Calculated properties

4H-SiC in P63mc, H migration by the interstitial mechanism, path: the lowest for long-range travel within one plane, charge -1
functional: DFT-HSE06
remark: a rival form or path lies close; not checked against measurements
lowest principal value of the saddle's elastic dipole less the ground state's orientation average (positive if it expands the crystal): 0.8 eV
middle principal value of the saddle's elastic dipole less the ground state's orientation average (positive if it expands the crystal): 5.0 eV
highest principal value of the saddle's elastic dipole less the ground state's orientation average (positive if it expands the crystal): 5.4 eV